r²SCAN+rVV10 gives Pmc21 AlInN2 (010) [wurtzite (10-10)] on Pnma SrGd2O4 (101) a work of separation W_sep of 1.38 J/m^2, a shortest nearest-neighbour distance across the interface of 2.16 Å and a potential step due to the interface dipole of 1.29 eV. r²SCAN+rVV10 predicts that Cmcm ScGe2 (010) on P-1 CaGe2O5 (010) (remark: this method failed a lab check: work of separation) has a work of separation W_sep of 1.74 J/m^2. r²SCAN+rVV10 gives Pt-terminated delafossite-type PtCoO2 (0001) covered by Fe (110) a work of separation W_sep of 6.00 J/m^2, a min(W_sep, 2γ_metal) of 5.68 J/m^2, an equilibrium wetting angle θeq of 0 deg and an equilibrium interface separation deq of 2.12 Å. r²SCAN+rVV10 gives P-4m2 AlInAs2 (001) [zincblende (100)] on C2/c V2Se9 (110) a work of separation W_sep of 0.61 J/m^2, a shortest nearest-neighbour distance across the interface of 2.49 Å and a potential step due to the interface dipole of -0.64 eV. r²SCAN+rVV10 gives Fm-3m ZrN (100) on P63/mmc Mg (0001) a work of separation W_sep of 1.29 J/m^2, a shortest nearest-neighbour distance across the interface of 2.36 Å and a contact potential Vc of -1.78 eV. r²SCAN+rVV10 gives P21/c XeF4 (100) on P63/m Si3N4 (11-20) a work of separation W_sep of 3.98 J/m^2, a shortest nearest-neighbour distance across the interface of 1.57 Å and a potential step due to the interface dipole of 2.01 eV. r²SCAN+rVV10 gives P4/nmm InBi (102) on Pnma YScO3 (110) (remark: this method failed a lab check: work of separation) a work of separation W_sep of 0.65 J/m^2. r²SCAN+rVV10 predicts that Pmn21 WTe2 (001) on P-3m1 Nd2O2S (01-11) (remark: this method failed a lab check: work of separation) has a work of separation W_sep of 0.36 J/m^2. r²SCAN+rVV10 gives Pm-3m SrMg(110) on Pm-3m TbZn(110) a work of separation W_sep of 1.49 J/m^2, a shortest nearest-neighbour distance across the interface of 2.87 Å and a contact potential Vc of -0.72 eV. r²SCAN+rVV10 predicts that Pm-3m BaNbO3(100) on Cmcm ZrSi2(010) has a work of separation W_sep of 2.46 J/m^2 and a shortest nearest-neighbour distance across the interface of 2.17 Å. r²SCAN+rVV10 gives I4/mmm SrO2 (001) on F-43m BN (110) a work of separation W_sep of 0.41 J/m^2, a shortest nearest-neighbour distance across the interface of 2.58 Å and a potential step due to the interface dipole of -0.11 eV. r²SCAN+rVV10 predicts that P63mc CdSe (0001)A on C2/m Ga4GeO8 (20-1) has a work of separation W_sep of 0.84 J/m^2, a shortest nearest-neighbour distance across the interface of 2.28 Å and a potential step due to the interface dipole of -1.28 eV. r²SCAN+rVV10 predicts that I4/mmm XeF2 (110) on I4/mmm Ba2HfS4 (001) has a work of separation W_sep of 0.50 J/m^2, a shortest nearest-neighbour distance across the interface of 2.26 Å and a potential step due to the interface dipole of 1.11 eV. r²SCAN+rVV10 gives P63/mmc Mg (0001) on P63/mmc MoS2 (0001) (remark: this method failed a lab check: work of separation) a work of separation W_sep of 0.68 J/m^2. r²SCAN+rVV10 predicts that C2/m TaTe2 (20-1) on R-3 ScCl3 (0001) (remark: this method failed a lab check: work of separation) has a work of separation W_sep of 0.23 J/m^2. r²SCAN+rVV10 predicts that Fm-3m Ir (111) on I4/mcm TiSb2 (112) has a work of separation W_sep of 3.38 J/m^2, a shortest nearest-neighbour distance across the interface of 2.59 Å and a contact potential Vc of 1.09 eV. r²SCAN+rVV10 predicts that P4132 Ta3Al2C (100) on Cmcm TiSi2 (010) has a work of separation W_sep of 3.71 J/m^2, a shortest nearest-neighbour distance across the interface of 1.90 Å and a contact potential Vc of -0.11 eV. r²SCAN+rVV10 gives Fm-3m TaC(100) on Fm-3m YH2(111) a work of separation W_sep of 2.07 J/m^2, a shortest nearest-neighbour distance across the interface of 2.02 Å and a contact potential Vc of 0.74 eV. r²SCAN+rVV10 gives Fe2P-type Pd2Si (10−11) covered by Pb (111) a work of separation W_sep of 1.64 J/m^2, a min(W_sep, 2γ_metal) of 0.93 J/m^2, an equilibrium wetting angle θeq of 0 deg and an equilibrium interface separation deq of 1.69 Å. r²SCAN+rVV10 gives Mo(110) on Co-ended CoSi(111) (FeSi structure) a work of separation W_sep of 4.48 J/m^2, a min(W_sep, 2γ_metal) of 4.48 J/m^2, an equilibrium wetting angle θeq of 71 deg and an equilibrium interface separation deq of 1.72 Å. r²SCAN+rVV10 predicts that fluorite-type CeO2 (110) covered by Ir (001) (remark: this method failed a lab check: a work of adhesion's change between two substrates) has a work of separation W_sep of 2.11 J/m^2, a min(W_sep, 2γ_metal) of 2.11 J/m^2 and an equilibrium wetting angle θeq of 114 deg. r²SCAN+rVV10 gives Fm-3m NiO(100) on P3121 Te(10-10) a work of separation W_sep of 0.60 J/m^2, a shortest nearest-neighbour distance across the interface of 2.71 Å and a potential step due to the interface dipole of 0.07 eV. r²SCAN+rVV10 predicts that P63mc ZnS (10-10) on Pc Ag2ZnSiS4 (010) has a work of separation W_sep of 0.56 J/m^2, a shortest nearest-neighbour distance across the interface of 2.34 Å and a potential step due to the interface dipole of 0.01 eV. r²SCAN+rVV10 gives Ti-terminated Mn5Si3-type Ti5Si3 (10−11) covered by Nb (110) a work of separation W_sep of 4.02 J/m^2, a min(W_sep, 2γ_metal) of 4.02 J/m^2, an equilibrium wetting angle θeq of 52 deg and an equilibrium interface separation deq of 1.81 Å. r²SCAN+rVV10 gives P63/mmc Ti2GaN (0001) on Pbcn FeAl3Si2 (001) a work of separation W_sep of 4.06 J/m^2, a shortest nearest-neighbour distance across the interface of 2.47 Å and a contact potential Vc of 0.15 eV. r²SCAN+rVV10 gives P4/nmm Ta2Se (001) on Im-3m Ta (100) a work of separation W_sep of 2.26 J/m^2, a shortest nearest-neighbour distance across the interface of 2.59 Å and a contact potential Vc of -0.31 eV. r²SCAN+rVV10 gives R-3m RbTbSe2 (10-11) on P21/m TiS3 (001) a work of separation W_sep of 0.26 J/m^2, a shortest nearest-neighbour distance across the interface of 3.40 Å and a potential step due to the interface dipole of -0.91 eV. r²SCAN+rVV10 gives P6/mmm TaB2(10-12) on P-1 Fe3Al2Si3(001) (remark: this method failed a lab check: work of separation) a work of separation W_sep of 4.39 J/m^2. r²SCAN+rVV10 predicts that P4/nbm BaAl2Te4 (100) on I41/amd HfSiO4 (101) has a work of separation W_sep of 0.63 J/m^2, a shortest nearest-neighbour distance across the interface of 2.65 Å and a potential step due to the interface dipole of 1.37 eV. r²SCAN+rVV10 predicts that Fm-3m NiO(100) on P4/nmm AcOBr(001) has a work of separation W_sep of 0.47 J/m^2, a shortest nearest-neighbour distance across the interface of 2.85 Å and a potential step due to the interface dipole of 0.64 eV. r²SCAN+rVV10 gives Fm-3m HfC (100) on Fm-3m ScN (100) (remark: this method failed a lab check: work of separation) a work of separation W_sep of 3.58 J/m^2. r²SCAN+rVV10 predicts that CuZn(110) on YVO4(110) (zircon structure) (remark: this method failed a lab check: a work of adhesion's change between two substrates) has a work of separation W_sep of 0.56 J/m^2, a min(W_sep, 2γ_metal) of 0.56 J/m^2 and an equilibrium wetting angle θeq of 131 deg.